Calculated properties

crystal; space group; method; result
AlPd8Te2; C2/m, monoclinic; DFT-r2SCAN; "ħω_p (intraband, unscreened) 3.64 eV; lowest bare plasma energy over all polarisations 3.14 eV; plasmonic figure of merit −ε′/ε″ at 633 nm 0.18; solar absorptance α_s (opaque) 41 %; T_vis of a 10 nm film 28 %; hyperbolic bandwidth 0.00 eV"
Zn2RhNi2; C2/m, monoclinic; DFT-r2SCAN; "ħω_p (intraband, unscreened) 4.45 eV; lowest bare plasma energy over all polarisations 3.53 eV; plasmonic figure of merit −ε′/ε″ at 633 nm 0.39; solar absorptance α_s (opaque) 35 %; T_vis of a 10 nm film 22 %; hyperbolic bandwidth 0.00 eV"
Mo6WV; Cmmm, orthorhombic; DFT-r2SCAN; "ħω_p (intraband, unscreened) 7.71 eV; lowest bare plasma energy over all polarisations 7.61 eV; lowest plasmon energy 11.01 eV; plasmonic figure of merit −ε′/ε″ at 633 nm 0.05; solar absorptance α_s (opaque) 35 %; T_vis of a 10 nm film 15 %"
Pt2ZrMgSr; I-4m2, tetragonal; DFT-r2SCAN; "ħω_p (intraband, unscreened) 3.20 eV; lowest bare plasma energy over all polarisations 3.06 eV; lowest plasmon energy 10.69 eV; solar absorptance α_s (opaque) 50 %; T_vis of a 10 nm film 39 %; hyperbolic bandwidth 0.00 eV"
ZnPdCa; Pnma, orthorhombic; DFT-r2SCAN; "ħω_p (intraband, unscreened) 4.91 eV; lowest bare plasma energy over all polarisations 4.45 eV; lowest plasmon energy 6.81 eV; plasmonic figure of merit −ε′/ε″ at 633 nm 0.54; solar absorptance α_s (opaque) 34 %; T_vis of a 10 nm film 31 %"
SnGa3Ni4Sr2; P-4m2, tetragonal; DFT-r2SCAN; "ħω_p (intraband, unscreened) 4.21 eV; lowest bare plasma energy over all polarisations 2.91 eV; lowest plasmon energy 12.36 eV; plasmonic figure of merit −ε′/ε″ at 633 nm 0.70; solar absorptance α_s (opaque) 35 %; T_vis of a 10 nm film 36 %"
Cr2N; I4_1/amd, tetragonal; DFT-r2SCAN; "ħω_p (intraband, unscreened) 2.93 eV; lowest bare plasma energy over all polarisations 2.16 eV; lowest plasmon energy 8.51 eV; solar absorptance α_s (opaque) 53 %; T_vis of a 10 nm film 29 %; hyperbolic bandwidth 0.00 eV"
Al6WNb; P4/mmm, tetragonal; DFT-r2SCAN; "ħω_p (intraband, unscreened) 3.11 eV; lowest bare plasma energy over all polarisations 2.90 eV; lowest plasmon energy 18.18 eV; solar absorptance α_s (opaque) 51 %; T_vis of a 10 nm film 18 %; hyperbolic bandwidth 0.00 eV"
La2Rh2Pd; Immm; DFT-r2SCAN; "ħω_p (intraband, unscreened) 2.15 eV; lowest bare plasma energy over all polarisations 1.87 eV; lowest plasmon energy 9.75 eV; solar absorptance α_s (opaque) 45 %; T_vis of a 10 nm film 19 %; hyperbolic bandwidth 0.00 eV"
AuPd2Te3; P-3m1, trigonal; DFT-r2SCAN; "ħω_p (intraband, unscreened) 3.07 eV; lowest bare plasma energy over all polarisations 2.51 eV; lowest plasmon energy 16.04 eV; plasmonic figure of merit −ε′/ε″ at 633 nm 0.41; solar absorptance α_s (opaque) 34 %; T_vis of a 10 nm film 17 %"
Zn5AgNi2Mg2; P4/mbm, tetragonal; DFT-r2SCAN; "ħω_p (intraband, unscreened) 5.39 eV; lowest bare plasma energy over all polarisations 5.06 eV; lowest plasmon energy 12.55 eV; plasmonic figure of merit −ε′/ε″ at 633 nm 0.68; solar absorptance α_s (opaque) 28 %; T_vis of a 10 nm film 26 %"
Al4ZnNi5; P4/mmm, tetragonal; DFT-r2SCAN; "ħω_p (intraband, unscreened) 6.48 eV; lowest bare plasma energy over all polarisations 6.16 eV; lowest plasmon energy 17.86 eV; plasmonic figure of merit −ε′/ε″ at 633 nm 0.27; solar absorptance α_s (opaque) 37 %; T_vis of a 10 nm film 45 %"
GaIn5Y2; Pbam, orthorhombic; DFT-r2SCAN; "ħω_p (intraband, unscreened) 5.62 eV; lowest bare plasma energy over all polarisations 5.46 eV; lowest plasmon energy 12.40 eV; plasmonic figure of merit −ε′/ε″ at 633 nm 0.56; solar absorptance α_s (opaque) 28 %; T_vis of a 10 nm film 16 %"
Sn4PtPd3Sr2; P-4m2, tetragonal; DFT-r2SCAN; "ħω_p (intraband, unscreened) 4.93 eV; lowest bare plasma energy over all polarisations 3.12 eV; lowest plasmon energy 11.96 eV; plasmonic figure of merit −ε′/ε″ at 633 nm 1.1; solar absorptance α_s (opaque) 33 %; T_vis of a 10 nm film 45 %"
SnPdNiLaSb; P4/nmm, tetragonal; DFT-r2SCAN; "ħω_p (intraband, unscreened) 4.40 eV; lowest bare plasma energy over all polarisations 3.90 eV; lowest plasmon energy 13.22 eV; plasmonic figure of merit −ε′/ε″ at 633 nm 0.14; solar absorptance α_s (opaque) 46 %; T_vis of a 10 nm film 36 %"
Sn2Ca3N2; P2_1/m, monoclinic; DFT-r2SCAN; "ħω_p (intraband, unscreened) 3.10 eV; lowest bare plasma energy over all polarisations 0.43 eV; lowest plasmon energy 1.69 eV; optical transparency window width ΔE above the plasmon 0.00 eV; solar absorptance α_s (opaque) 60 %; T_vis of a 10 nm film 47 %"
Cu2Ir3Y; P6/mmm, hexagonal; DFT-r2SCAN; "ħω_p (intraband, unscreened) 3.37 eV; lowest bare plasma energy over all polarisations 3.18 eV; lowest plasmon energy 14.23 eV; plasmonic figure of merit −ε′/ε″ at 633 nm 0.49; solar absorptance α_s (opaque) 33 %; T_vis of a 10 nm film 19 %"
ThAl3; P63/mmc; DFT-r2SCAN; "ħω_p (intraband, unscreened) 4.54 eV; lowest bare plasma energy over all polarisations 4.21 eV; lowest plasmon energy 14.47 eV; plasmonic figure of merit −ε′/ε″ at 633 nm 0.21; solar absorptance α_s (opaque) 34 %; T_vis of a 10 nm film 14 %"
Cu8K3Se6; C2/m, monoclinic; DFT-r2SCAN; "ħω_p (intraband, unscreened) 1.58 eV; lowest bare plasma energy over all polarisations 0.49 eV; lowest plasmon energy 13.99 eV; solar absorptance α_s (opaque) 75 %; T_vis of a 10 nm film 62 %; hyperbolic bandwidth 0.41 eV"
Y5SbTe5; C2/m, monoclinic; r2SCAN+rVV10; "ħω_p (intraband, unscreened) 3.39 eV; lowest bare plasma energy over all polarisations 2.97 eV; lowest plasmon energy 1.27 eV; optical transparency window width ΔE above the plasmon 0.36 eV; solar absorptance α_s (opaque) 66 %; T_vis of a 10 nm film 64 %"
SnZnRhLi; F-43m, cubic; DFT-r2SCAN; "ħω_p (intraband, unscreened) 7.26 eV; lowest plasmon energy 12.86 eV; plasmonic figure of merit −ε′/ε″ at 633 nm 0.08; solar absorptance α_s (opaque) 33 %; T_vis of a 10 nm film 43 %; mean imaginary part of the interband dielectric function from 800 to 2500 nm 10"
PdNi3Sr2Sb4; P-4m2, tetragonal; DFT-r2SCAN; "ħω_p (intraband, unscreened) 4.02 eV; lowest bare plasma energy over all polarisations 2.95 eV; lowest plasmon energy 14.11 eV; plasmonic figure of merit −ε′/ε″ at 633 nm 0.41; solar absorptance α_s (opaque) 44 %; T_vis of a 10 nm film 48 %"
Ca3Au2Zn; P4/mmm; DFT-r2SCAN; "ħω_p (intraband, unscreened) 6.26 eV; lowest plasmon energy 10.86 eV; plasmonic figure of merit −ε′/ε″ at 633 nm 1.9; solar absorptance α_s (opaque) 28 %; T_vis of a 10 nm film 62 %; hyperbolic bandwidth 0.00 eV"
ZnRu3Sc2; R-3m, rhombohedral; DFT-r2SCAN; "ħω_p (intraband, unscreened) 4.21 eV; lowest bare plasma energy over all polarisations 4.00 eV; lowest plasmon energy 9.89 eV; plasmonic figure of merit −ε′/ε″ at 633 nm 0.29; solar absorptance α_s (opaque) 35 %; T_vis of a 10 nm film 18 %"